First-principles data

Compound; System; Theory; Remark; Result
clean monoclinic ZrO₂(1̄11) slab; Cl atom (bonded to 2 Zr of the surface) of reacted SiMe2Cl2 (split into C2H6ClSi (on O and Zr) and Cl (on Zr)), surface concentration Γ = 0.75 nm⁻²; PBEsol ΔSCF on r2SCAN+rVV10 geometries; "its lab check passed, but had no case like this; other products may be lower"; binding energy Eb of the chlorine 2p3/2 level with respect to the vacuum level of the surface without adsorbates (calibrated to one measured line) 203.42 eV
bare Pt(111); "Cl atom (in Cl3W; bonded to W; one of 3 alike) of the adsorbed product of the step WCl4* → WCl3* + Cl* (earlier: WCl5 dissociates at its bond to Cl), coverage 0.94 per nm²"; r2SCAN ΔSCF on r2SCAN+rVV10 geometries; "its lab check passed, but had no case like this; the program warned about the relaxation's electronic state; the product may have lower forms"; BE(Cl 2p3/2) relative to the Fermi edge with single-line experimental calibration 198.23 eV